{"compound": "ordered ZnSe0.2Te0.8", "space_group": "I-4m2, No. 119", "method": "WC", "calculated min. direct gap [eV]": 0.927}
{"compound": "intermetallic Hf4FeCu3", "space_group": "Pmmm, No. 47", "method": "GGA-PBEsol", "mean atomic volume [Å³ per atom]": 15.9}
{"compound": "cesium silver bromide CsAg2Br3", "space_group": "Cmcm, No. 63", "method": "GGA-PBEsol", "electron band mass [m_e]": 0.32}
{"compound": "intermetallic Ta8Ru3In", "space_group": "P4/mmm, No. 123", "method": "HSE", "remark": "without LO-TO splitting", "highest Γ-point phonon frequency [cm-1]": 212}
{"compound": "Cu3Ni", "space_group": "P4/mmm", "method": "LDA+SOC", "electronic density of states near the Fermi level (within about 0.2 eV) [states/eV per atom]": 0.573}
{"compound": "MgAl2SiO6", "space_group": "R3, No. 146", "method": "LAK", "remark": "doubtful: it includes the strain energy of another functional's geometry", "E_f [eV/atom]": -3.12}
{"compound": "iron aluminum silicide Fe3Al2Si", "space_group": "P-3m1, No. 164", "system": "+2% (0001) biaxial strain", "method": "WC", "electronic density of states near the Fermi level (within about 0.2 eV) [states/eV per atom]": 0.986, "spin polarisation near the Fermi level [%]": -26.55, "maximum site-projected spin moment [Bohr magnetons]": 0.284}
{"compound": "Ba2Zn2GeSn", "space_group": "P-6m2", "system": "+1.5% uniaxial strain along [0001]", "method": "r²SCAN", "⟨ε⊥⟩ [%]": -0.274}
{"compound": "RuGe4", "space_group": "P3121", "method": "GGA-PBEsol", "lowest optical phonon frequency at Γ (imaginary shown as negative) [cm-1]": 73.71}
{"compound": "C5H8BrIN2OTe", "space_group": "P-1, No. 2", "method": "PBEsol+D3(BJ)", "calculated band gap [eV]": 1.88}
{"compound": "nickel antimonide Ni3Sb", "space_group": "I4/mmm, No. 139", "method": "PET-OMat-S (machine-learned potential)", "stiffness matrix element C44 [GPa]": 60.54, "νH": 0.377, "longitudinal wave velocity of the polycrystalline aggregate [km/s]": 4.829, "polycrystalline transverse sound velocity [km/s]": 2.147, "ΘD (elastic) [K]": 307.7}
{"compound": "C6H4N2S4", "space_group": "P21/c, No. 14", "method": "rVV10", "remark": "doubtful: the gap is so narrow that the bands may be crossed or inverted", "calculated min. direct gap [eV]": 0.141}
{"compound": "intermetallic TiCoNi4Al8", "space_group": "P2/m, No. 10", "method": "MACE-MPA-0 (machine-learned potential)", "remark": "without LO-TO splitting", "highest Γ-point phonon frequency [cm-1]": 380}
{"compound": "lead cadmium tin selenide PbCd2SnSe4", "space_group": "C2, No. 5", "method": "PET-OMAD-S (machine-learned potential)", "E_f [eV/atom]": -0.48}
{"compound": "beta-wolfram", "system": "uniaxially strained by +2% along [111], zero transverse strain", "method": "AM05", "calculated band gap [eV]": 0.00, "lab value": "unstrained W (β, Pm-3n): band gap = 0 eV (a metal, no gap)"}
{"compound": "SrZnGeSe4", "space_group": "Ama2, No. 40", "method": "PET-OMat-S (machine-learned potential)", "mean atomic volume [Å³ per atom]": 28.0}